First-principles data

| Compound | Case | Theory | Remark | Result |
|---|---|---|---|---|
| ZrO₂ in the tetragonal P42/nmc structure with Y replacing 12.5% of the cations and F replacing 6.25% of the anions | stress-free, Zr₂₈Y₄O₆₀F₄ SQS supercell, one configuration | r2SCAN+rVV10 | this method missed its lab check; the tetragonal cell is distorted, and is tetragonal only on average | average clamped static dielectric constant 45.0; smallest principal component of the clamped static dielectric tensor 20.3; intermediate principal component of the static permittivity tensor (clamped) 47.9; largest principal static dielectric constant at fixed strain 66.9 |
| HfO₂:Zr (75 cat%) in the monoclinic P21/c phase | stress-free, Zr₂₄Hf₈O₆₄ SQS supercell, one configuration | DFT-r2SCAN | - | average clamped static dielectric constant 19.5; smallest principal component of the clamped static dielectric tensor 16.0; intermediate principal component of the static permittivity tensor (clamped) 20.3; largest principal static dielectric constant at fixed strain 22.1 |
| ferroelectric Pca21-phase HfO₂ with uncompensated V_O (3.12% of O sites) | fully relaxed Hf₃₂O₆₂ supercell | DFT-PBEsol | not checked against measurements | average clamped static dielectric constant 22.5; ⟨ε∞⟩ 5.54; κ along the long axis a (static, fixed strain) 20.4; ε22^S (static) 24.9; κ along the polar axis c (static, fixed strain) 22.4 |
| monoclinic (P21/c) ZrO2 with Dy on 12.5% of the cation sites and compensating vacancies on 3.12% of the O sites | stress-free, one quasi-random Zr28Dy4O62 cell | DFT-PBEsol | - | average clamped static dielectric constant 20.3; smallest principal component of the clamped static dielectric tensor 17.5; intermediate principal component of the static permittivity tensor (clamped) 20.8; largest principal static dielectric constant at fixed strain 22.6 |
| monoclinic (P21/c) ZrO2 with Mg on 3.12% of the cation sites and compensating vacancies on 1.56% of the O sites | clamped to the polar phase's (001) plane at -2% biaxial strain, in its own lowest orientation, one quasi-random Zr31MgO63 cell | DFT (LDA) | not checked against measurements | average clamped static dielectric constant 18.1; static εzz at fixed strain, z along the film normal, the long axis along z and the twofold axis normal to z 15.6; ⟨ε∞⟩ 5.24; smallest principal component of the clamped static dielectric tensor 15.4; intermediate principal component of the static permittivity tensor (clamped) 19.0; largest principal static dielectric constant at fixed strain 19.9 |
| Pca2₁ ZrO₂ with 3.12% Ca on cation sites, compensated by vacancies on 1.56% of O sites | film orientation (111), +2% biaxial strain, Zr₃₁CaO₆₃ simulation cell, one quasi-random structure | DFT-PBEsol | not checked against measurements | average clamped static dielectric constant 29.5; static dielectric constant perpendicular to the film plane at constant strain 29.1; ⟨ε∞⟩ 5.43; κ along the long axis a (static, fixed strain) 23.9; ε22^S (static) 31.6; κ along the polar axis c (static, fixed strain) 33.1 |
| P21/c monoclinic phase of HfO₂ with Sr dopants at 3.12% of cation sites and charge-neutralizing O vacancies at 1.56% of sites | polar-phase (001) in-plane lattice, ε∥ = +1%, this phase in its lowest-energy epitaxial orientation, single quasirandom Hf₃₁SrO₆₃ supercell | DFT-PBEsol | not checked against measurements | average clamped static dielectric constant 19.0; static εzz at fixed strain, z along the film normal, the long axis along z and the twofold axis normal to z 16.0; ⟨ε∞⟩ 4.92; smallest principal component of the clamped static dielectric tensor 15.7; intermediate principal component of the static permittivity tensor (clamped) 20.6; largest principal static dielectric constant at fixed strain 20.9 |
| tetragonal polymorph of Hf₀.₅Zr₀.₅O₂ (P42/nmc) with silicon replacing 9.38% of the host cations | stress-free, Zr₁₅Hf₁₄Si₃O₆₄ SQS supercell, one configuration | DFT (LDA) | the same calculation in r2SCAN+rVV10 missed its lab check; the tetragonal cell is distorted, and is tetragonal only on average; the cell is held, and may deform if free | average clamped static dielectric constant 38.3; smallest principal component of the clamped static dielectric tensor 19.1; intermediate principal component of the static permittivity tensor (clamped) 35.6; largest principal static dielectric constant at fixed strain 60.2 |